- Na6MnO4 [P6_3mc, No. 186], at 300 K: r²SCAN+U force from third-order IFCs as % of that from second-order IFCs at classical thermal displacements 24, percent of heat-carrying phonon scattering due to four-phonon processes 15, percentage contribution of tunneling to thermal conductivity 36
- Ba2CoGe2O7 [P-42_1m, No. 113], at 600 K: r²SCAN+U force from third-order IFCs as % of that from second-order IFCs at classical thermal displacements 24, percent of heat-carrying phonon scattering due to four-phonon processes 21, percentage contribution of tunneling to thermal conductivity 35